Computed values

Calculations on the etch step (*O)3Si(OH) + HCl(g) → (*O)2SiCl(OH) + *OH (HCl breaking the Si-O back bond) on amorphous SiO$_2$ surface bearing 1.4 free OH groups per square nanometer (Si center with Si-O distances of 1.62, 1.64, 1.64 and 1.66 Å before reaction, 1.66 Å bond cleaved, 1.45 nm² simulation cell) with transition-state theory on RPBE//r²SCAN+rVV10 (remark: r2SCAN+rVV10 missed its lab check on barriers; one patch of a glass that a learned potential made; one site of one small amorphous model; other bonds change too; the surface is metastable, as it has a lower form) yield a log10 of the rate of passage through the TS in s⁻¹ per free site from the gas-phase reactant at 1 Torr and 25 °C of -19.4, a log10 of the rate of passage through the TS in s⁻¹ per free site from the gas-phase reactant at 1 Torr and 250 °C of -10.2 and a log10 of the rate of passage through the TS in s⁻¹ per free site from the gas-phase reactant at 1 Torr and 600 °C of -5.3. Calculations on the reaction SiH4(g) → SiH3* + H* (dissociative adsorption) at the two atoms of one dimer (bare Si and bare Si) on clean Si(001)-2×1, strained by +1.5% in its plane (2.44 nm² cell) with transition-state theory on r²SCAN+rVV10 (remark: this method missed its lab check on barriers) yield a log rate (base 10, s⁻¹ per free site) with the gas at 1 Torr as the initial state, at 400 °C of 4.0, a log rate (base 10, s⁻¹ per free site) with the gas at 1 Torr as the initial state, at 600 °C of 3.8, a log rate (base 10, s⁻¹ per free site) with the gas at 1 Torr as the initial state, at 800 °C of 3.7, a log rate (base 10, s⁻¹ per free site) with the gas at 1 Torr as the initial state, at 1000 °C of 3.6, a log₁₀ of the first-order rate constant for reaction from the adsorbed state, in s⁻¹, at 400 °C of 10.7 and a log₁₀ of the first-order rate constant for reaction from the adsorbed state, in s⁻¹, at 600 °C of 10.9.